* La₂Be₂O₅ (C2/c): r2SCAN meta-GGA electronic permittivity 4.22, ionic permittivity 32.6, refractive index 2.06, birefringence 0.079, reflectance below the gap 0.119, electronic polarisability 12.7 Å³ per formula unit
* Al(IO₃)₃ (P6₃): HSE06 hybrid DFT electronic permittivity 3.57, refractive index 1.89, birefringence 0.093, reflectance below the gap 0.095, electronic polarisability 20.4 Å³ per formula unit
* Cu₄O(PO₄)₂ (P-1): r2SCAN and HSE06 electronic permittivity 3.37, refractive index 1.84, birefringence 0.116, reflectance below the gap 0.087, electronic polarisability 17.9 Å³ per formula unit, highest polar longitudinal frequency 1178 cm-1
* AgV₂(PO₄)(P₂O₇) (C2/c): r2SCAN+U and HSE06 electronic permittivity 3.27, ionic permittivity 8.12, refractive index 1.81, birefringence 0.096, reflectance below the gap 0.083, electronic polarisability 20.4 Å³ per formula unit
* Ba₂GeS₅ (Cm): HSE06 hybrid DFT electronic permittivity 4.76, refractive index 2.18, birefringence 0.058, reflectance below the gap 0.138, electronic polarisability 28.8 Å³ per formula unit
* K₂Mg(SO₄)₂·6H₂O (P2₁/c): r2SCAN meta-GGA electronic permittivity 2.18, ionic permittivity 3.06, refractive index 1.48, birefringence 0.016, reflectance below the gap 0.037, electronic polarisability 21.8 Å³ per formula unit; vs experiment: refractive index 1.4629 (picromerite, at 589 nm, anisotropic crystal), size of the birefringence 0.015 (picromerite)
* HgC₁₀N₂H₈Br₂ (Cmmm): HSE06 hybrid DFT electronic permittivity 3.40, refractive index 1.84, birefringence 0.329, reflectance below the gap 0.088, electronic polarisability 30.1 Å³ per formula unit
* HgBeSe2 (Pna21): HSE06 hybrid DFT electronic permittivity 7.24, refractive index 2.69, birefringence 0.119, reflectance below the gap 0.210, electronic polarisability 14.4 Å³ per formula unit
* BaAg₂NiF₆ (P2₁/c): r2SCAN+U and HSE06 electronic permittivity 2.59, ionic permittivity 10.2, refractive index 1.61, birefringence 0.023, reflectance below the gap 0.054, electronic polarisability 12.6 Å³ per formula unit
* GaAl₃O₆ (P-1): HSE06 hybrid DFT electronic permittivity 3.09, refractive index 1.76, birefringence 0.019, reflectance below the gap 0.076, electronic polarisability 9.41 Å³ per formula unit
* In2Te2Se (I41md): r2SCAN and r2SCAN+rVV10 electronic permittivity 6.02, ionic permittivity 2.82, refractive index 2.45, birefringence 0.097, reflectance below the gap 0.177, electronic polarisability 29.9 Å³ per formula unit
* TiWO₄ (Cmmm): HSE06 hybrid DFT electronic permittivity 9.52, refractive index 3.09, birefringence 0.853, reflectance below the gap 0.261, electronic polarisability 11.7 Å³ per formula unit
* Ba3TiMoO8 (R3m): HSE06 hybrid DFT electronic permittivity 3.50, refractive index 1.87, birefringence 0.025, reflectance below the gap 0.092, electronic polarisability 23.7 Å³ per formula unit
* W₂MoSe₆ (P-6m2): r2SCAN and r2SCAN+rVV10 electronic permittivity 11.5, ionic permittivity 0.18, refractive index 3.39, birefringence 1.434, reflectance below the gap 0.297, electronic polarisability 35.6 Å³ per formula unit
* Ba3Ir2H12 (P-3m1): HSE06 hybrid DFT electronic permittivity 3.79, refractive index 1.95, birefringence 0.019, reflectance below the gap 0.103, electronic polarisability 26.6 Å³ per formula unit
* AlVF₅ (Immm): r2SCAN+U and HSE06 electronic permittivity 2.07, ionic permittivity 2.81, refractive index 1.44, birefringence 0.003, reflectance below the gap 0.033, electronic polarisability 5.26 Å³ per formula unit
* SrRuTaO₆ (P312): HSE06 hybrid DFT electronic permittivity 4.43, refractive index 2.11, birefringence 0.475, reflectance below the gap 0.127, electronic polarisability 16.2 Å³ per formula unit
* Zn₂FeV₃O₈ (R-3m): HSE06 hybrid DFT electronic permittivity 4.76, refractive index 2.18, birefringence 0.010, reflectance below the gap 0.138, electronic polarisability 19.8 Å³ per formula unit
* MnH₂CPO₆ (C2/m): r2SCAN+U and HSE06 electronic permittivity 2.57, ionic permittivity 3.52, refractive index 1.60, birefringence 0.099, reflectance below the gap 0.054, electronic polarisability 9.50 Å³ per formula unit
* Ba₂MgP₂ (Cmc2₁): r2SCAN and r2SCAN+rVV10 electronic permittivity 7.56, ionic permittivity 8.00, refractive index 2.75, birefringence 0.113, reflectance below the gap 0.218, electronic polarisability 24.7 Å³ per formula unit
* Ba₄PtTi₂O₁₀ (Cmce): HSE06 hybrid DFT electronic permittivity 4.29, refractive index 2.07, birefringence 0.074, reflectance below the gap 0.122, electronic polarisability 31.8 Å³ per formula unit
* KHg₂(SO₃)Cl₃ (Cmc2₁): r2SCAN and r2SCAN+rVV10 electronic permittivity 3.28, refractive index 1.81, birefringence 0.103, reflectance below the gap 0.083, electronic polarisability 21.7 Å³ per formula unit, highest polar longitudinal frequency 1221 cm-1
* YNbO₂(SeO₃)₂ (Cmce): r2SCAN meta-GGA (remark: has imaginary modes) electronic permittivity 4.12, refractive index 2.03, birefringence 0.250, reflectance below the gap 0.115, electronic polarisability 19.8 Å³ per formula unit, highest polar longitudinal frequency 858 cm-1
* Hg₂CdZnS₄ (I-42m): HSE06 hybrid DFT electronic permittivity 6.36, refractive index 2.52, birefringence 0.018, reflectance below the gap 0.187, electronic polarisability 29.5 Å³ per formula unit
* BaYAgSe₂S (Cmcm): HSE06 hybrid DFT electronic permittivity 6.16, refractive index 2.48, birefringence 0.106, reflectance below the gap 0.181, electronic polarisability 23.2 Å³ per formula unit
* Ca₃Gd₄O₉ (R3): r2SCAN and HSE06 electronic permittivity 3.57, ionic permittivity 21.2, refractive index 1.89, birefringence 0.005, reflectance below the gap 0.095, electronic polarisability 27.6 Å³ per formula unit
* BaAg(SeO₄)₂ (P-1): HSE06 hybrid DFT electronic permittivity 3.48, refractive index 1.87, birefringence 0.284, reflectance below the gap 0.091, electronic polarisability 19.1 Å³ per formula unit
* HfSn(BO₃)₂ (R-3): r2SCAN meta-GGA electronic permittivity 4.12, ionic permittivity 69.7, refractive index 2.03, birefringence 0.089, reflectance below the gap 0.116, electronic polarisability 14.7 Å³ per formula unit
* MnGeF₄ (Pmn2₁): HSE06 hybrid DFT electronic permittivity 2.50, refractive index 1.58, birefringence 0.010, reflectance below the gap 0.051, electronic polarisability 7.08 Å³ per formula unit
* Ba₂SrZr₂O₇ (I4/mmm): r2SCAN meta-GGA (remark: has imaginary modes) electronic permittivity 4.18, refractive index 2.04, birefringence 0.017, reflectance below the gap 0.118, electronic polarisability 23.3 Å³ per formula unit, highest polar longitudinal frequency 763 cm-1
* defect chalcopyrite ZnGa₂S₄: r2SCAN meta-GGA electronic permittivity 5.51, ionic permittivity 3.08, refractive index 2.35, birefringence 0.022, reflectance below the gap 0.162, electronic polarisability 21.0 Å³ per formula unit
* pyrochlore Pt₂In₂O₇: HSE06 hybrid DFT electronic permittivity 6.07, refractive index 2.46, birefringence 0.000, reflectance below the gap 0.179, electronic polarisability 18.7 Å³ per formula unit